Computed values

S substituting for Se (next to 3 Cd and 1 Mg) in MgCd6ZnSe8 (P-42m) (1 in 16) was studied in hybrid DFT (HSE06), where its substitution energy equals -0.08 eV.

Within optB86b-vdW, a Hg dopant on a Ga site (site 3 of 4) in Ga4Al3N5P2 (Cm, #8) (1 out of 8) (remark: doubtful: it includes the strain energy of another functional's geometry) is found to have a substitution energy of 3.30 eV.

Within DFT (r2SCAN), Mg3La (0001) (P6_3/mmc, #194) (10.5 Å thin film) is found to have a work function of 3.31 eV.

A Zn dopant on a Ga site (site 1 of 3) in Y2Cu3InGa4 (C222, #21) (1 out of 12) was studied in DFT (r2SCAN), where its density of states within about 0.4 eV of the Fermi level equals 0.363 states/eV per atom.

Within DFT (r2SCAN), ordered Ga0.5Al0.5Sb (C222, #21) is found to have a calculated widest gap near the Fermi level of 0.960 eV and a calculated gap between filled and empty levels of 0.960 eV.

Within AM05, the (11-20) surface of ZrAuGa (P63mc) (4.4 Å film) (remark: doubtful) is found to have a density of states within about 0.2 eV of the Fermi level of 0.920 states/eV per atom.

Nb5Cr4Fe (110) (P4/mmm, #123) (6.5 Å thin film) was studied in r2SCAN+rVV10, where its net moment equals 0.79 μB/atom.

Within r2SCAN+SOC, a Ge dopant on a P site in Al2BP2As (I-4m2, #119) (1 out of 18) is found to have a substitution energy of 1.78 eV.

Within LAK, a neutral S vacancy (3-fold site) in La4MnOS6 (P63mc) (24-atom cell) (remark: not the ground state) is found to have a net spin moment of the cell of 10 μB and a largest spin moment on one atom of 4.377 μB.

HfPdZn2 (110) (F-43m, #216) (8.9 Å thin film) was studied in DFT (LDA) (remark: doubtful: it includes the strain energy of another functional's geometry), where its surface energy equals 1.82 J/m2.

A neutral Si interstitial in Sc2SiS (Cmcm) (32-atom cell, from the pure elements) was studied in DFT (r2SCAN), where its defect formation energy equals 4.44 eV.

Within DFT (r2SCAN), a neutral Bi monovacancy in CaMg2PBi (P3m1, #156) (supercell of 45 atoms) is found to have a mean outward shift of the defect site's first shell of neighbours of -0.088 Å and a largest shift of a host atom of 0.480 Å.